First-principles data

Calculations on VMgO3 (Cmcm, no. 63) (-1% uniaxial strain along [001]) with HSE yield a longest V–X distance (X = first-shell neighbor) of 1.635 Å and an average transverse strain of 0.220 %. Calculations on Ni6VTa (Cmmm, no. 65) (+3% uniaxial strain along [100]) with r²SCAN yield a longest V–X distance (X = first-shell neighbor) of 2.585 Å and an average transverse strain of -0.837 %. Calculations on VYS4 (P-1, no. 2) (at 1 GPa) with HSE06+D3 yield a longest V–X distance (X = first-shell neighbor) of 2.152 Å and a ΔV/V0 of -5.436 %. Calculations on AuPtRuV (Pmmm, no. 47) (+1.5% biaxial strain in the (100) plane) with r²SCAN (remark: doubtful) yield a longest V–X distance (X = first-shell neighbor) of 2.841 Å and a (100) out-of-plane strain of -1.692 %.